Computed values

* Ba2SnS4 (space group No. 14): r²SCAN bulk modulus K 35 GPa
* Ti6Si2B (space group No. 189): GGA-PBEsol bulk resistivity at room temperature 29.3 μΩ·cm